rev-vdW-DF2 gives CHOH adsorbed on the Rh(111) surface with 1.9 preadsorbed EtCp ligands per nm² (lateral cell area: 1.57 nm²) (remark: this method missed its lab check on clean surfaces) a formation energy E_f with respect to gaseous CH4, H2O and H2 of 1.27 eV.
HSE06 gives interstitial H near the interface of Al2O3 on In-terminated InP(001) (9.1 Å into the InP from interface 1, the upper cation-terminated (001) face of InP against Al2O3, bonded to 1 P at charge +1, bonded to 1 In at charge -1, Fermi level at the VBM of InP, against H2 molecules) (remark: one site in one model; its depth differs with its charge; not checked against measurements) an E_form(q = -1) of 2.71 eV.
r²SCAN+rVV10//rev-vdW-DF2 predicts that CH2CH2OH adsorbed on Ru(0001) precovered with 5.9 Cl per nm² (1.02 nm² cell) (remark: the same calculation in rev-vdW-DF2 missed its lab check on clean surfaces) has a formation energy E_f with respect to gaseous CH4, H2O and H2 of 1.40 eV and an adsorption energy difference from the bare surface (positive if weaker) of 0.23 eV.
HISS predicts that C_i near the SiO2/4H-SiC(1-100) interface (0.6 Å into the amorphous SiO2 from interface 2, bonded to 1 O + 1 Si at charge +2, bonded to 3 Si at charge -2, Fermi level at the VBM of 4H-SiC, against graphite) (remark: one site in one model; includes a wider rearrangement of the stack; not checked against measurements) has an E_form(q = -1) of 7.73 eV.
RPBE//rev-vdW-DF2 predicts that Al(Me-amd)I adsorbed on Al/Cu-terminated θ-CuAl2(101) (Me-amd: N,N'-dimethylacetamidinate) (remark: the same calculation in rev-vdW-DF2 missed its lab check) has a formation energy (reference states: Al(s), CH4(g), NH3(g), HI(g), H2(g)) of 3.23 eV.
r2SCAN gives interstitial H near the interface of HfO2/SiO2 on Si(110) (3.4 Å into the Si from interface 1, the upper (110) face of Si against SiO2, bonded to 2 Si at charge +1, bonded to 1 Si at charge -1, Fermi level at the VBM of Si, against H2 molecules) (remark: one site in one model; not checked against measurements) an E_form(q = +1) of 0.95 eV and an E_form(q = 0) of 1.52 eV.
r²SCAN+rVV10//rev-vdW-DF2 gives NiCl/NiAl(100) (Al-terminated) (remark: the same calculation in rev-vdW-DF2 missed its lab check) an E_f [reference phases: Ni(s), HCl(g), H2(g)] of -2.20 eV.
HISS gives Ga on Al's site near the interface of Al2O3 on GaN(0001) (1.7 Å into the amorphous Al2O3 from interface 1, the Ga face, (0001), of GaN against Al2O3, at a site bonded to 5 O, Fermi level at the VBM of GaN, against α-Ga and fcc Al) (remark: one site in one model; includes a wider rearrangement of the stack; a hybrid's energy for a metal is a doubtful reference; not checked against measurements) an E_form(q = 0) of 2.61 eV.
HSE06 gives extra H atom at an interstitial site near the amorphous Y2O3/amorphous SiO2 interface (amorphous SiO2 layer, 2.0 Å away from interface 1, bonded to 1 oxygen when the charge is +1 and to 1 silicon when it is -1, Fermi level at the top of the valence band of amorphous Y2O3, with respect to H2 molecules) (remark: one site in one model; includes a wider rearrangement of the stack; the H stays a proton, with its electrons on the stack's own atoms; not checked against measurements) an E_form(q = 0) of 1.80 eV.
r2SCAN predicts that an O vacancy near the interface of Al2O3 on SiO2 on Si(001) (0.9 Å into the amorphous SiO2 from interface 4, the lower (001) face of Si against SiO2, at a site bonded to 2 Si, Fermi level at the VBM of Si, against O2 molecules) (remark: one site in one model; includes a wider rearrangement of the stack; not converged with the cell's size; not checked against measurements) has an E_form(q = +1) of 7.46 eV.
rev-vdW-DF2 predicts that SiH3SiHSiH3 on CO-precovered (5.7 nm⁻²) Ni-terminated δ-Ni2Si(100), b<a<c (lateral cell area: 1.05 nm²) (remark: this method missed its lab check on clean surfaces; the layer rearranges into a higher form than its reference, and a lower one may exist; an adsorbate has partly split) has a formation energy ΔE_f with respect to gaseous SiH4 and H2 of -1.67 eV.
RPBE//rev-vdW-DF2 gives adsorbed CN on the silicon-terminated (210) surface of HfSi (indexed with b < c < a) (remark: the same calculation in rev-vdW-DF2 missed its lab check) a formation energy E_f with respect to gaseous CH4, NH3 and H2 of 2.55 eV.
HSE06 gives interstitial O near the interface of amorphous Al2O3 on amorphous InGa3Zn2O8 (5.8 Å into the amorphous InGa3Zn2O8 from interface 1, bonded to 1 O at charge +2, bonded to 1 Ga + 2 In + 1 Zn at charge -2, Fermi level at the VBM of amorphous InGa3Zn2O8, against O2 molecules) (remark: one site in one model; the defect moves or rebonds away from this site; not checked against measurements) an E_form(q = 0) of 0.91 eV.
HSE06+D3(BJ) predicts that an O vacancy near the interface of amorphous Al2O3 on single-layer WSe2 (a-Al2O3, distance to interface 2: 3.8 Å, site coordination: 3 Al, E_F = E_VBM(ML WSe2), reference: O2 molecule) (remark: one site in one model; not converged with the cell's size; a lower structure may be missing; not checked against measurements) has an E_form(q = +2) of 2.62 eV.
HISS predicts that a silicon vacancy close to the Si(001)/Si4O5N2 interface (1.0 Å into the Si from interface 1, at a site bonded to 1 O + 3 Si, Fermi level at the VBM of Si, against Si) (remark: one site in one model; not checked against measurements) has an E_form(q = +1) of 2.79 eV and an E_form(q = 0) of 3.49 eV.
RPBE//rev-vdW-DF2 predicts that Cl-precovered Ir(111) (7.8 Cl per nm²) with adsorbed C2H5 (lateral cell area: 1.03 nm²) (remark: the same calculation in rev-vdW-DF2 missed its lab check on clean surfaces; the layer rearranges into a higher form than its reference, and a lower one may exist; the search may have missed a lower arrangement of the layer) has a formation energy ΔE_f with respect to gaseous CH4 and H2 of 2.77 eV and an adsorption energy difference from the bare surface (positive if weaker) of 1.19 eV.